DFT results

At the TASK level, N on Si's site near the interface of SiO2 on Si(001) (in the silicon, 2.8 Å away from interface 1) (remark: one site in one model; shallow levels aren't counted; includes a wider rearrangement of the stack) shows a most stable defect charge state with the Fermi energy at the top of the silicon valence band of 0.00 e and a charge state of lowest formation energy at the Si conduction band minimum of -1 e.

At the HISS level, a Si dangling bond (backed by three Si) near the interface of HfO2/SiO2 on Si(001) (0.6 Å into the Si from interface 1, the upper (001) face of Si against SiO2) (remark: one site in one model; shallow levels aren't counted) shows a most stable defect charge state with the Fermi energy at the top of the silicon valence band of 1 e and a charge state of lowest formation energy at the Si conduction band minimum of -1 e.

At the TASK level, interstitial H near the interface of Si3N4 on Si(001) (0.3 Å into the Si from interface 2, bonded to 1 N at charge +1, bonded to 1 N at charge -1) (remark: one site in one model; shallow levels aren't counted; the H stays a proton, with its electrons on the stack's own atoms) shows a most stable defect charge state with the Fermi energy at the top of the silicon valence band of 1 e and a charge state of lowest formation energy at the Si conduction band minimum of 0.00 e.

At the r²SCAN level, interstitial H near the Si(001)/Si$_4$O$_5$N$_2$ interface (site in a-Si$_4$O$_5$N$_2$ at 0.5 Å from interface no. 1, coordinated by 1 Si in the +1 state and by 1 Si in the -1 state) (remark: one site in one model; shallow levels aren't counted; includes a wider rearrangement of the stack) shows a most stable defect charge state with the Fermi energy at the top of the silicon valence band of 1 e and a charge state of lowest formation energy at the Si conduction band minimum of -1 e.